PBEsol gives wurtzite GaN co-doped with Ca (16.7% of cation sites) and Zr (16.7% of cation sites) ((0001) layer under equibiaxial strain of 0%, one Ga32Ca8Zr8N48 special quasi-random cell, domain-wall-free polarity inversion through the h-BN-like layered structure) (remark: not checked against measurements) a polarization reversal barrier of 302.0 meV per formula unit, an end-point energy difference of the switching path (final minus initial) at fixed dopant arrangement of -2.6 meV per formula unit and a half the switched polarization along c of 113.2 μC/cm².